Computed values

compound & space group & system & functional & remark & configuration-coordinate difference ΔQ between the q = 0 and q = -1 equilibrium geometries [amu^½ Å] & maximum atomic displacement between charge states 0 and -1 [Å] \\
\hline
monoclinic hafnia & - & complex formed by a N-for-O substitution and a Ta-for-Hf substitution, on the O site with 4 Hf neighbours at a mean 2.20 Å, net spin 0 μB at charge 0 and 1 μB at charge -1 & HISS & - & 1.46 & 0.13 \\
alpha-quartz silica & #154 & complex formed by a Sn-for-Si substitution and a H interstitial defect, net spin 1 μB at charge 0 and 0 μB at charge -1 & HISS & it has rearranged away from the named sites & 8.23 & 0.53 \\